DFT results

formula  space group  system  theory  remark  result
monoclinic AgInSn  Cm  under biaxial strain of -2% in the (010) plane  revPBE  doubtful  avg. Fermi velocity v_F 10.37 10⁵ m/s
monoclinic CrMoO₆  P2₁/m  -  rev-vdW-DF2  -  hole effective mass m_h* harmonically averaged over directions 1.957 mₑ
trirutile CoO₆Ta₂  -  -  DFT (r2SCAN)  -  maximum spin magnetic moment on a single atom 2.700 Bohr magnetons
trigonal HgTe₂Zn  P3m1  +1.5% [0001] uniaxial strain, lateral dimensions fixed  PBE0  -  computed bandgap 1.37 eV